Computed values

We ran r²SCAN+D3(BJ)-ATM on RbLi2InCl6 (space group R-3) and found that its atomic volume is 27 A^3/atom.
We ran GLLB-SC on ZnBeS<sub>2</sub> (space group Pmn2<sub>1</sub>) (remark: doubtful) and found that its directionally averaged hole effective mass (harmonic mean) is 0.584 m_0.
We ran LAK on Al<sub>5</sub>InP<sub>6</sub> (space group P3m1) and found that its directionally averaged hole effective mass (harmonic mean) is 0.455 m_0.
When SnGaTi<sub>4</sub> (space group P-6m2) (-4.5% (11-20) biaxial strain) is calculated with PET-OMAD-S (machine-learned potential) (remark: without LO-TO splitting), the top zone-centre optical mode is 366 cm-1.
We ran GGA-PBEsol on CuAu<sub>3</sub> (space group I4/mmm) (+2.4% (100) biaxial strain) and found that its lowest optical phonon frequency at Γ (imaginary shown as negative) is 77.80 cm-1.
We ran WC on Au2HgSiS4 (space group I-42m) and found that its calculated VBM–CBM gap is 0.0 eV.
When PdInNiSn2 (space group P3m1) (on the lattice of PdAuNiSn2) is calculated with HISS, the density of states N(E) averaged over approximately E<sub>F</sub> ± 0.2 eV is 0.305 states/eV per atom.
When CuAuV2O6 (space group R3) is calculated with DD-RSH-CAM, the calculated VBM–CBM gap is 2.4 eV.